DFT results

trigonal Ni2Al3 (#164), one P atom captured by the Al monovacancy, lowest-energy Al site, P coordinated by 5 Ni and 6 Al by r²SCAN (remark: not checked against measurements; includes the vacancy's move to another kind of site) → binding energy of interstitial P to the vacancy (positive if they attract, without zero-point energy) 3.62 eV, binding energy of interstitial P to the vacancy (positive if they attract, with zero-point energy) 3.63 eV